Q: What does AM05 give for trigonal Cd1 Hg1 S4 Zn2 (space group #156) (+1% (10-10) biaxial strain)?
A: The computed smallest direct gap is 0.706 eV.

Q: What does PET-OMat-S (machine-learned potential) give for SiGe (space group I-4m2)?
A: The volume is 17.4 Å³/atom.

Task: estimate the PET-MAD-S 1.6 (machine-learned potential) result for orthorhombic Li2 Pt5 Zn5 (space group #35) (-0.5% (001) biaxial strain).
Answer: energy relative to the unstrained cell 0.541 meV/atom and mean in-plane stress, positive in tension -1.008 GPa

Q: What does PBEsol give for monoclinic Al1 Ga1 O3 (space group #8) (+0.8% strain applied along the [001] axis)?
A: The energy relative to the unstrained cell is 0.500 meV/atom and the uniaxial stress, positive in tension is 1.927 GPa.

Q: What does PBEsol give for LiCu3Si2 (space group P-3m1)?
A: The density of states within about 0.4 eV of the Fermi level is 0.359 states/eV per atom.

Q: What does PBE give for trigonal ordered Zr<sub>0.25</sub>Ti<sub>0.75</sub>O<sub>2</sub> (space group #156)?
A: The formation energy is -3.07 eV/atom.

Q: What does PBEsol give for P3-NaVS<sub>2</sub>?
A: The magnetic moment is 0.50 μB/atom.

Q: What does PW91 give for trigonal ordered WSe<sub>1.5</sub>Te<sub>0.5</sub> (space group #156) (remark: doubtful: it includes the strain energy of another functional's geometry)?
A: The formation energy is -0.37 eV/atom.

Task: estimate the r2SCAN result for hexagonal O6 Ti1 Y3 (space group #189) (-1% (0001) biaxial strain).
Answer: volume 16.9 Å³/atom

Task: estimate the PBE result for VMnN (space group I-4m2) (remark: doubtful).
Answer: magnetic moment 0.46 μB/atom

Q: What does rVV10 give for tetragonal C2 Nb1 Si1 (space group #115)?
A: The computed band gap is 0.00 eV.

Q: What does r2SCAN give for trigonal ordered Mg<sub>0.5</sub>Zn<sub>0.5</sub>O (space group #156) (+1.5% (0001) biaxial strain)?
A: The mean electronic relative permittivity is 3.500 and the long-wavelength refractive index (mean over directions) is 1.871.